Ba2AuN (11-20) (R-3m), 18.0 Å film by r2SCAN → valence band maximum below the vacuum level 2.55 eV
Cd2OSe (100) (Pnma), 12.0 Å film by HSE03 → valence band maximum below the vacuum level 5.27 eV